Computed values

Calculations on MoSeTe in P-6m2 (-4.5% biaxial strain in the (0001) plane, other dimensions held) with r2SCAN+D3(BJ) yield a strain energy of 62.10 meV atom⁻¹ and a ⟨σ_∥⟩ (tension positive) of -10.71 GPa.
With EAM (force field), we obtain for Co3Ni4Cu3 in P3m1 (-1% biaxial strain in the (0001) plane) a strain energy of 2.546 meV atom⁻¹ and a ⟨σ_∥⟩ (tension positive) of -3.707 GPa.
Calculations on SnZrHfSe6 in P3m1, no. 156 (+1% biaxial strain in the (0001) plane) with PET-OMat-S+D3(BJ) (machine-learned potential) yield a strain energy of 2.128 meV atom⁻¹ and a ⟨σ_∥⟩ (tension positive) of 1.345 GPa.
With DFT (PBEsol), we obtain for SnHfO4 in P2_1/c, no. 14 (+3% uniaxial strain along [001]) a strain energy of 5.763 meV atom⁻¹ and a tension-positive uniaxial stress of 5.159 GPa.
Calculations on Mg2Pb in Fm-3m (-1.5% biaxial strain in the (001) plane) with EAM (force field) yield a strain energy of -0.579 meV atom⁻¹ and a ⟨σ_∥⟩ (tension positive) of 0.226 GPa.
With PET-MAD-S 1.6 (machine-learned potential), we obtain for Y2Sc3N5 in C2/m (+0.75% biaxial strain in the (001) plane) a strain energy of 1.730 meV atom⁻¹ and a ⟨σ_∥⟩ (tension positive) of 2.857 GPa.
With PBE+D3(BJ), we obtain for PtTiSe2Te2 in P3m1, no. 156 (+1.5% biaxial strain in the (0001) plane) a strain energy of 4.099 meV atom⁻¹ and a ⟨σ_∥⟩ (tension positive) of 1.853 GPa.
With PET-OMat-S (machine-learned potential), we obtain for rock-salt PbSe in Fm-3m (-0.8% biaxial strain in the (001) plane) a strain energy of 1.408 meV atom⁻¹ and a ⟨σ_∥⟩ (tension positive) of -0.960 GPa.
With PET-MAD-S 1.6 (machine-learned potential), we obtain for Al2Ga4P5As in Cm, no. 8 (+2% biaxial strain in the (001) plane) a strain energy of 7.232 meV atom⁻¹ and a ⟨σ_∥⟩ (tension positive) of 2.781 GPa.
Calculations on H2CdO2 in P-3m1, no. 164 (-0.8% biaxial strain in the (0001) plane) with PET-OMAD-S+D3(BJ) (machine-learned potential) yield a strain energy of 0.520 meV atom⁻¹ and a ⟨σ_∥⟩ (tension positive) of -1.126 GPa.
With CHGNet 0.3.0 (machine-learned potential), we obtain for ordered GaAs0.8Sb0.2 in Imm2, no. 44 (+1% biaxial strain in the (010) plane) a strain energy of 0.516 meV atom⁻¹ and a ⟨σ_∥⟩ (tension positive) of 0.287 GPa.
With DFT (PBEsol), we obtain for ordered Mg0.5Zn0.5O in R-3m, no. 166 (+1% uniaxial strain along [1-100]) a strain energy of 0.650 meV atom⁻¹ and a tension-positive uniaxial stress of 2.366 GPa.